First-principles data

Compound  System  Theory  Remark  Position of the 5th of 5 absorption peaks at the O K edge [eV]
amorphous indium gallium oxide with an atomic In:Ga ratio of 1:5  O atom (neighbours Ga at 1.85 Å (which has 5 O), Ga at 1.88 Å (5 O), Ga at 1.94 Å (4 O); 2.62 Å from the defect) at an O vacancy (charge 0; the missing O was bonded to 3 Ga; nearest metals Ga at 1.5 Å, Ga at 1.6 Å, Ga at 2.1 Å, Ga at 3.3 Å and Ga at 3.4 Å), 1 eV broadening, energy scale calibrated to ZnO's measured peak  LAK with a full core hole on r²SCAN geometries  such values missed their lab check; a learned potential made the glass  544.9
a-InGaZnO (In:Ga:Zn = 3:2:1)  O atom (neighbours Ga at 1.92 Å (which has 5 O), In at 2.09 Å (5 O), In at 2.16 Å (6 O), In at 2.47 Å (5 O); 3.69 Å from the defect) at an O vacancy (charge +2; the missing O was bonded to 2 In and 2 Ga; nearest metals In at 2.2 Å, Ga at 2.2 Å, Ga at 2.3 Å, In at 2.4 Å and In at 3.0 Å), 1 eV broadening, energy scale calibrated to ZnO's measured peak  r²SCAN with a full core hole  such values missed their lab check; a learned potential made the glass; includes a lasting rearrangement of the glass  546.2
amorphous indium gallium oxide with an atomic In:Ga ratio of 3:1  O atom (neighbours In at 2.17 Å (which has 5 O), In at 2.19 Å (5 O), In at 2.26 Å (4 O), In at 2.32 Å (5 O); 2.41 Å from the defect) at an O vacancy (charge 0; the missing O was bonded to 3 In; nearest metals In at 1.6 Å, In at 1.8 Å, In at 2.3 Å, Ga at 3.6 Å and In at 3.8 Å), 1 eV broadening, energy scale calibrated to ZnO's measured peak  r²SCAN with half a core hole  such values missed their lab check; a learned potential made the glass  545.2
a-InGaZnO (In:Ga:Zn = 3:1:1)  O atom (neighbours Ga at 1.90 Å (which has 5 O), In at 2.01 Å (4 O), In at 2.03 Å (5 O); 2.67 Å from the defect) at an O vacancy (charge 0; the missing O was bonded to 4 In; nearest metals In at 1.9 Å, In at 2.3 Å, In at 2.6 Å, In at 2.6 Å and In at 2.8 Å), 1 eV broadening, energy scale calibrated to ZnO's measured peak  LAK with a full core hole on r²SCAN geometries  such values missed their lab check; a learned potential made the glass; it may ionize in a larger cell  545.8
InGaZnO4 (amorphous, quench rate = 3 K/ps)  O atom (neighbours Ga at 1.93 Å (which has 4 O), In at 2.11 Å (5 O), In at 2.20 Å (5 O)), defect-free, quenched sample 6, 1 eV broadening, energy scale calibrated to ZnO's measured peak  r²SCAN with a full core hole  such values missed their lab check; a learned potential made the glass  546.4